{"compound": "bare Cu(111)", "system": "bis(cyclopentadienyl)dimethylhafnium adsorbed on a full inhibitor layer of pyridine (bound by pyridine → C5H4N* + ½ H2; 4.7 per nm²), 1.48 nm² cell", "method": "optB88-vdW//r²SCAN+rVV10", "remark": "not checked against measurements", "molecular ΔE_ads (negative for binding) [eV]": -0.77}
{"compound": "amorphous HfO2 with 6.7 OH per nm²", "system": "MoCl5 adsorbed on a full inhibitor layer of acetylacetone (enol) (bound by Hacac + OH* → C5H7O2* + H2O; 3.3 per nm²), 1.19 nm² cell", "method": "HSE06-D3(BJ)//r²SCAN+rVV10", "remark": "not checked against measurements; an electron may have moved between the precursor and the surface; its electronic state is in doubt; one patch of a glass that a learned potential made; the adsorbed precursor is ionized, so this holds only at about one per cell", "molecular ΔE_ads (negative for binding) [eV]": -0.88}
{"compound": "bare TiN(100)", "system": "tricarbonyl(trimethylenemethane)ruthenium adsorbed on a full inhibitor layer of diethyl disulfide (bound by Et2S2 → 2 C2H5S*; 2.8 per nm²), less one molecule per cell,, 1.78 nm² cell", "method": "r²SCAN+rVV10", "remark": "not checked against measurements", "molecular ΔE_ads (negative for binding) [eV]": -0.83}
{"compound": "dried amorphous SiO2, with strained, exposed Si and 1.4 free OH per nm²", "system": "bis(ethylbenzene)molybdenum adsorbed, 1.45 nm² cell", "method": "rev-vdW-DF2//r²SCAN+rVV10", "remark": "not checked against measurements; one patch of a glass that a learned potential made; the slab has a lower form", "molecular ΔE_ads (negative for binding) [eV]": -0.97}
{"compound": "clean (0001) facet of Ru", "system": "RuO4 adsorbed on a full inhibitor layer of 1-hexyne (bound by BuCCH → C6H9* + ½ H2; 6.3 per nm²), 1.57 nm² cell", "method": "optB88-vdW//r²SCAN+rVV10", "remark": "not checked against measurements; its electronic state is in doubt; the adsorbed precursor is ionized, so this holds only at about one per cell", "molecular ΔE_ads (negative for binding) [eV]": -0.88}
{"compound": "clean (110) facet of W", "system": "trichloro(cyclopentadienyl)hafnium adsorbed on a full inhibitor layer of butanethiol (bound by BuSH → C4H9S* + ½ H2; 6.1 per nm²), less one molecule per cell,, 1.48 nm² cell", "method": "optB88-vdW//r²SCAN+rVV10", "remark": "not checked against measurements; the reference layer relaxed to a lower form", "molecular ΔE_ads (negative for binding) [eV]": -0.66}
{"compound": "Cu2O(100) surface bearing 5.6 bridging OH groups per nm², representing the native oxide of copper", "system": "HfCl4 adsorbed on a full inhibitor layer of acetic acid (bound by AcOH + OH* → C2H3O2* + H2O; 5.6 per nm²), 1.43 nm² cell", "method": "r²SCAN+rVV10", "remark": "not checked against measurements", "molecular ΔE_ads (negative for binding) [eV]": -1.84}
{"compound": "amorphous WO3 with 4.1 OH per nm² (a model of tungsten's native oxide), carrying the product of O-H* + Mo(NMe2)4 → O-Mo(NMe2)3* + HNMe2", "system": "H2 adsorbed, 1.46 nm² cell", "method": "rev-vdW-DF2//r²SCAN+rVV10", "remark": "not checked against measurements; one patch of a glass that a learned potential made; the precursor's own reaction is doubtful", "molecular ΔE_ads (negative for binding) [eV]": -0.07}
{"compound": "NH2/NH-terminated amorphous Si3N4 (4.3 NH2/nm², 4.3 NH/nm²)", "system": "H2O adsorbed on a full inhibitor layer of butyltrihydroxysilane (bound by Si(nBu)(OH)3 + NH2* → SiC4H11O3* + NH3; 3.4 per nm²), 1.16 nm² cell", "method": "r²SCAN+rVV10", "remark": "this method missed its lab check on layers' densities and losses; one patch of a glass that a learned potential made; the slab has a lower form", "molecular ΔE_ads (negative for binding) [eV]": -0.54}